Task: estimate the r2SCAN meta-GGA result for Hf2TiRu3Fe3Ge3 (Imm2).
Answer: ΔH_f -0.42 eV atom⁻¹

Task: estimate the DFT (PBEsol) result for Cu2Al2S3Te (C2) (+0.75% (100) biaxial strain).
Answer: volume 20.1 Å³/atom

Q: What does r2SCAN meta-GGA give for BaSrAuGa (R3m)?
A: The theoretical band gap E_g is 0.00 eV.

Task: estimate the PET-OMat-S (machine-learned potential) result for CMo2 (P-3m1).
Answer: maximum zone-centre vibrational frequency of the computational cell 647.8 1/cm

Q: What does DFT-LDA give for Ni4SnSiO8 (F-43m) (remark: doubtful: it includes the strain energy of another functional's geometry)?
A: The ΔH_f is -1.41 eV atom⁻¹.

Q: What does r2SCAN meta-GGA give for IrGaO4 (I41md)?
A: The ΔH_f is -1.35 eV atom⁻¹.

Task: estimate the vdW-DF3-opt2 result for PdPt2Te3Se3 (R3).
Answer: electronic density of states near the Fermi level (within about 0.4 eV) 0.407 states/eV per atom

Q: What does BEEF-vdW give for FeAu7 (Fm-3m) (remark: not the ground state)?
A: The net magnetization is 0.39 μ_B/atom.

Task: estimate the r2SCAN+SOC result for Ca2Zn3Al (Cm).
Answer: volume 21.1 Å³/atom

Q: What does PET-OMat-S (machine-learned potential) give for Hf2Mo (I4/mmm)?
A: The lowest optical phonon frequency at Γ (imaginary shown as negative) is 86.57 1/cm.

Task: estimate the DFT (PBEsol) result for SrGeF6 (Fm-3m) (+1.2% biaxial strain in the (111) plane).
Answer: volume 18.6 Å³/atom

Q: What does MACE-MPA-0 (machine-learned potential) give for CoIn4 (I4/mmm)?
A: The isotropic shear modulus μ (Hill approximation) is 16.17 GPa, the Young's modulus (Voigt–Reuss–Hill average) is 44.20 GPa, the maximum zone-centre vibrational frequency of the computational cell is 188.7 1/cm, the Poisson's ratio from the Hill-averaged bulk and shear moduli is 0.367, the speed of sound (longitudinal, polycrystalline) is 3.242 km s⁻¹ and the speed of sound (shear waves, polycrystal) is 1.487 km s⁻¹.